Computed values

| Crystal | Case | Functional | Remark | Result |
|---|---|---|---|---|
| Ni–Rb pair (neutral atoms, isolated) | lowest electronic state found, relative to the separated-atom limit | scalar-relativistic ωB97M-V | not checked against measurements | V(r = 2 Å) 0.777 eV; V(r = 2.2 Å) -0.183 eV; V(r = 2.4 Å) -0.829 eV |
| C–Te pair (neutral atoms, isolated) | lowest electronic state found, relative to the separated-atom limit | scalar-relativistic PBE0 | not checked against measurements | V(r = 0.45 Å) 907.8 eV; V(r = 0.5 Å) 679.1 eV; V(r = 0.6 Å) 388.5 eV; V(r = 0.7 Å) 231.4 eV; V(r = 0.8 Å) 144.1 eV; V(r = 0.9 Å) 93.06 eV |
| B–Cd pair (neutral atoms, isolated) | lowest electronic state found, relative to the separated-atom limit | scalar-relativistic Hartree-Fock | not checked against measurements | V(r = 0.4 Å) 949.9 eV; V(r = 0.45 Å) 698.4 eV; V(r = 0.5 Å) 528.2 eV; V(r = 0.6 Å) 309.8 eV; V(r = 0.7 Å) 180.0 eV; V(r = 0.8 Å) 107.0 eV |
| an isolated pair of neutral F and Os atoms | lowest electronic state found, relative to the separate atoms | scalar-relativistic PBE0 | not checked against measurements; lacks spin-orbit coupling, which matters here | V(r = 0.8 Å) 168.7 eV; V(r = 0.9 Å) 98.20 eV; V(r = 1 Å) 57.39 eV; V(r = 1.1 Å) 32.56 eV; V(r = 1.2 Å) 17.24 eV; V(r = 1.3 Å) 7.983 eV |
| O–Re pair (neutral atoms, isolated) | lowest electronic state found, relative to the separated-atom limit | scalar-relativistic Hartree-Fock | not checked against measurements | V(r = 0.2 Å) 9374.0 eV; V(r = 0.25 Å) 5750.4 eV; V(r = 0.3 Å) 3733.1 eV; V(r = 0.35 Å) 2488.3 eV; V(r = 0.4 Å) 1712.4 eV; V(r = 0.45 Å) 1216.2 eV |
| an isolated pair of neutral N and I atoms | lowest electronic state found, relative to the separate atoms | scalar-relativistic Hartree-Fock | not checked against measurements | V(r = 0.5 Å) 788.0 eV; V(r = 0.6 Å) 451.8 eV; V(r = 0.7 Å) 272.9 eV; V(r = 0.8 Å) 174.1 eV; V(r = 0.9 Å) 114.7 eV; V(r = 1 Å) 73.78 eV |
| Be–Hf pair (neutral atoms, isolated) | lowest electronic state found, relative to the separated-atom limit | scalar-relativistic CCSD(T) | not checked against measurements; lacks spin-orbit coupling, which matters here | V(r = 1.3 Å) 10.42 eV; V(r = 1.4 Å) 7.306 eV; V(r = 1.5 Å) 5.269 eV; V(r = 1.6 Å) 3.865 eV; V(r = 1.8 Å) 2.036 eV; V(r = 2 Å) 0.635 eV |
| an isolated pair of neutral He and Br atoms | lowest electronic state found, relative to the separate atoms | scalar-relativistic CCSD(T) | not checked against measurements | V(r = 1.3 Å) 6.102 eV; V(r = 1.4 Å) 4.363 eV; V(r = 1.5 Å) 3.121 eV; V(r = 1.6 Å) 2.229 eV; V(r = 1.8 Å) 1.125 eV; V(r = 2 Å) 0.553 eV |
| an isolated pair of neutral Mg and In atoms | lowest electronic state found, relative to the separate atoms | scalar-relativistic CCSD(T) | not checked against measurements | V(r = 1.8 Å) 5.740 eV; V(r = 2 Å) 2.852 eV; V(r = 2.2 Å) 1.241 eV; V(r = 2.4 Å) 0.381 eV; V(r = 2.6 Å) -0.044 eV; V(r = 2.8 Å) -0.223 eV |
| B–Tl pair (neutral atoms, isolated) | lowest electronic state found, relative to the separated-atom limit | scalar-relativistic PBE0 | not checked against measurements; lacks spin-orbit coupling, which matters here | V(r = 1.4 Å) 8.565 eV; V(r = 1.5 Å) 4.910 eV; V(r = 1.6 Å) 2.457 eV; V(r = 1.8 Å) -0.234 eV; V(r = 2 Å) -1.298 eV |
| Mg–Pb pair (neutral atoms, isolated) | lowest electronic state found, relative to the separated-atom limit | scalar-relativistic MP2 | not checked against measurements; lacks spin-orbit coupling, which matters here | V(r = 1 Å) 130.1 eV; V(r = 1.1 Å) 84.27 eV; V(r = 1.2 Å) 55.75 eV; V(r = 1.3 Å) 37.55 eV; V(r = 1.4 Å) 25.72 eV; V(r = 1.5 Å) 17.80 eV |
| an isolated pair of neutral La and Lu atoms | lowest electronic state found, relative to the separate atoms | scalar-relativistic LDA | not checked against measurements | V(r = 0.9 Å) 455.3 eV; V(r = 1 Å) 286.3 eV; V(r = 1.1 Å) 182.4 eV; V(r = 1.2 Å) 118.1 eV; V(r = 1.3 Å) 76.99 eV; V(r = 1.4 Å) 49.73 eV |
| an isolated pair of neutral N and Xe atoms | lowest electronic state found, relative to the separate atoms | scalar-relativistic Hartree-Fock | not checked against measurements | V(r = 1.1 Å) 50.51 eV; V(r = 1.2 Å) 32.57 eV; V(r = 1.3 Å) 21.36 eV; V(r = 1.4 Å) 14.45 eV; V(r = 1.5 Å) 10.22 eV; V(r = 1.6 Å) 7.679 eV |
| an isolated pair of neutral B and K atoms | lowest electronic state found, relative to the separate atoms | scalar-relativistic PBE0 | not checked against measurements | V(r = 1.3 Å) 8.476 eV; V(r = 1.4 Å) 5.996 eV; V(r = 1.5 Å) 4.268 eV; V(r = 1.6 Å) 2.981 eV; V(r = 1.8 Å) 1.195 eV; V(r = 2 Å) 0.110 eV |
| F–Al pair (neutral atoms, isolated) | lowest electronic state found, relative to the separated-atom limit | scalar-relativistic r2SCAN | not checked against measurements | V(r = 0.1 Å) 8851.7 eV; V(r = 0.125 Å) 6215.5 eV; V(r = 0.15 Å) 4596.7 eV; V(r = 0.2 Å) 2774.9 eV; V(r = 0.25 Å) 1788.9 eV; V(r = 0.3 Å) 1190.8 eV |
| Ni–Lu pair (neutral atoms, isolated) | lowest electronic state found, relative to the separated-atom limit | scalar-relativistic MP2 | not checked against measurements; less sure, as one determinant describes the pair poorly | V(r = 1 Å) 124.7 eV; V(r = 1.1 Å) 73.04 eV; V(r = 1.2 Å) 41.82 eV |
| Ar–Bi pair (neutral atoms, isolated) | lowest electronic state found, relative to the separated-atom limit | scalar-relativistic Hartree-Fock | not checked against measurements; lacks spin-orbit coupling, which matters here | V(r = 1.6 Å) 23.80 eV; V(r = 1.8 Å) 12.49 eV; V(r = 2 Å) 7.037 eV; V(r = 2.2 Å) 4.400 eV; V(r = 2.4 Å) 2.962 eV; V(r = 2.6 Å) 1.766 eV |
| Cd–Pt pair (neutral atoms, isolated) | lowest electronic state found, relative to the separated-atom limit | scalar-relativistic MP2 | not checked against measurements; lacks spin-orbit coupling, which matters here | V(r = 1.1 Å) 190.6 eV; V(r = 1.2 Å) 122.8 eV; V(r = 1.3 Å) 79.36 eV; V(r = 1.4 Å) 50.99 eV; V(r = 1.5 Å) 32.10 eV; V(r = 1.6 Å) 19.74 eV |
| homonuclear pair of neutral mercury atoms in isolation | lowest electronic state found, relative to the separated-atom limit | scalar-relativistic CCSD(T) | not checked against measurements | V(r = 0.45 Å) 8314.2 eV; V(r = 0.9 Å) 629.1 eV; V(r = 1 Å) 399.5 eV; V(r = 1.1 Å) 259.9 eV; V(r = 1.2 Å) 170.6 eV; V(r = 1.3 Å) 113.7 eV |
| Co–W pair (neutral atoms, isolated) | lowest electronic state found, relative to the separated-atom limit | scalar-relativistic PBE0 | not checked against measurements | V(r = 0.3 Å) 10870.7 eV; V(r = 0.35 Å) 7179.1 eV; V(r = 0.4 Å) 4839.0 eV; V(r = 0.45 Å) 3365.7 eV; V(r = 0.5 Å) 2407.3 eV; V(r = 0.6 Å) 1289.9 eV |
| Ar–Sn pair (neutral atoms, isolated) | lowest electronic state found, relative to the separated-atom limit | scalar-relativistic Hartree-Fock | not checked against measurements | V(r = 0.6 Å) 967.5 eV; V(r = 0.7 Å) 573.9 eV; V(r = 0.8 Å) 352.6 eV; V(r = 0.9 Å) 228.2 eV; V(r = 1 Å) 154.0 eV; V(r = 1.1 Å) 106.6 eV |
| an isolated pair of neutral K and Br atoms | lowest electronic state found, relative to the separate atoms | scalar-relativistic Hartree-Fock | not checked against measurements | V(r = 1.1 Å) 90.40 eV; V(r = 1.2 Å) 62.37 eV; V(r = 1.3 Å) 44.09 eV; V(r = 1.4 Å) 32.05 eV; V(r = 1.5 Å) 23.40 eV; V(r = 1.6 Å) 17.05 eV |
| H–Ga pair (neutral atoms, isolated) | lowest electronic state found, relative to the separated-atom limit | scalar-relativistic PBE0 | not checked against measurements | V(r = 1.2 Å) -0.678 eV; V(r = 1.3 Å) -1.711 eV |
| F–Cl pair (neutral atoms, isolated) | lowest electronic state found, relative to the separated-atom limit | scalar-relativistic ωB97M-V | not checked against measurements | V(r = 0.8 Å) 73.51 eV; V(r = 0.9 Å) 39.74 eV; V(r = 1 Å) 20.71 eV; V(r = 1.1 Å) 9.879 eV; V(r = 1.2 Å) 3.709 eV; V(r = 1.3 Å) 0.255 eV |